Compound & Symmetry & Case & Functional & Remark & Result \\
\hline
orthorhombic perovskite GaPrO3(001) & - & outermost layer 2 O, subsurface O, from the bulk band edges & r²SCAN & 4f levels left out & electron affinity (EA) 2.21 eV \\
WO3 & P-42_1m & hydrogen interstitial (H_i) & r²SCAN with HSE06 band edges & The perfect crystal gains by a distortion that a defect or a carrier set off in another calculation, so it is probably unstable at 0 K, and these numbers are for the undistorted form & E_c − ε(+1/0) 0.01 eV \\
TiZrCa2Si2O10 & P-1 & lanthanum incorporated on the calcium sublattice (La_Ca) & r²SCAN with HSE06 band edges & further charges may be stable & ε(+1/0) − E_v 3.83 eV; E_c − ε(+1/0) 1.19 eV \\
ZnY2Se4(100) & Fd-3m & outermost layer a half layer of Zn, subsurface Y2Se4, from the bulk band edges & HSE & - & VBM depth below vacuum 6.05 eV \\
Ag5YSr2S6 & C2/m & strontium monovacancy (V_Sr), growth conditions giving the lowest defect formation energy & r²SCAN with HSE06 band edges & further charges may be stable & defect formation energy at the valence band maximum (q = +2) 2.24 eV; defect formation energy at the valence band maximum (q = +1) 1.98 eV; defect formation energy at the valence band maximum (q = 0) 1.96 eV; defect formation energy at the valence band maximum (q = -2) 2.59 eV \\
Sr2MgBiSb & Cmc21 & Fe on Mg's site & r²SCAN+rVV10 with HSE06 band edges & - & ε(+1/0) − E_v 0.25 eV; E_c − ε(+1/0) 0.93 eV; ε(0/-1) − E_v 0.93 eV; E_c − ε(0/-1) 0.25 eV \\
CsTaB2O6 & Pmn21 & Ce on Ta's site & r²SCAN with HSE06 band edges & - & E_ZPL (electron capture, initial charge 0) 3.63 eV; Franck–Condon shift for electron capture at charge 0 1.73 eV; average phonon energy for electron capture in charge state 0 71 meV; classical electron capture barrier ΔE_b (initial charge 0) 0.52 eV; vertical emission energy for radiative electron capture by the 0 state 1.90 eV; full width at half maximum of the emission band at room temperature for electron capture at charge 0 0.88 eV \\
SnCuYS3 & Pnma & - & r²SCAN & - & formation energy per atom -1.19 eV atom⁻¹ \\